{"formula": "C10H14O5", "sg": "P-1", "xc": "r2SCAN+rVV10", "E above hull [meV/atom]": 191, "energy of cohesion [eV per atom]": 4.68, "crystal density [g/cm³]": 1.44}